Computed values

crystal; system; functional; result
NaCl-type GaN with 12.5% Mg and 12.5% Ti substitution on the cation sublattice; zero external stress, random alloy modelled by one Ga36Mg6Ti6N48 SQS; r2SCAN+rVV10; "mean Bader charge of Ga 1.75 e; mean Bader charge of Ti 2.10 e; mean Bader charge of Mg 1.72 e; mean Bader charge of N -1.79 e"
antipolar orthorhombic (Pbca) HfO2 co-doped with 12.5 cat.% Ga and 12.5 cat.% Ta; zero external stress, random alloy modelled by one Hf24Ga4Ta4O64 SQS; r2SCAN+rVV10; "mean Bader charge of Ga 2.02 e; mean Bader charge of Hf 2.73 e; mean Bader charge of Ta 3.04 e; mean Bader charge of O -1.34 e"